Task: estimate the DFT (PBE) result for a 2D slab of ClCoI.
Answer: mean NN distance 2.455 angstrom, vertical distance between the top and bottom atoms 3.235 angstrom, lattice constant a 3.740 angstrom, lattice parameter b 6.397 angstrom, Cl–neighbour distance averaged over the 3 closest atoms 2.427 angstrom and I–neighbour distance averaged over the 3 closest atoms 2.688 angstrom

Q: What does SevenNet-l3i5 (machine-learned potential) give for a neutral Pt antisite on the Ni site in Fe6NiPt in P4/mmm, #123 (32-atom supercell, referenced to the pure elements) (remark: doubtful: it relaxed to a cell whose proportions differ from the given one's by over 8%)?
A: The formation energy E_f is 0.3 eV.

Q: What does PET-OMat-S (machine-learned potential) give for the (010) facet of MoNbW in Fmm2, #42 (6.8-Å-thick slab)?
A: The surface energy σ is 2.8 J/m2.

Task: estimate the rev-vdW-DF2 result for the (100) facet of CCsNS in Pnma, #62 (7.9-Å-thick slab) (remark: doubtful: it includes the strain energy of another functional's geometry).
Answer: surface energy σ 0.2 J/m2